Simulation summary

Formula  Case  Method  Remark  Result
self-trapped holes (a peroxide at charge +2) in amorphous In-Ga-Zn oxide (In:Ga:Zn = 2:1:1)  on atoms within a few Å of an O site at the top of the valence band, originally bonded to Ga at 1.88 Å, Zn at 1.88 Å, Zn at 1.91 Å, Fermi level at the conduction band minimum, against the perfect film  DD-PBE0  a learned potential made the glass; not checked against measurements, and a related check on crystals missed; a single hole may be bound too weakly; one site in one model  defect formation energy, q = +1 2.32 eV
Σ3 [1$\bar{1}$0]((55$\bar{4}$)/($\bar{1}$$\bar{1}$8)) asymmetric tilt GB of fcc Al  -  RPBE  the same calculation in r2SCAN missed its lab check  grain boundary energy 0.373 J m-2